At the MS1 level, CaMgYZn in F-43m (remark: doubtful: it includes the strain energy of another functional's geometry) shows a heat of formation of -0.1 eV atom⁻¹. According to r2SCAN+rVV10, the As(S) defect (site 2 of 4) in Mo3S4Se4Sn in P3m1 (1-in-12 replacement) has a ΔE_sub of 1.6 eV.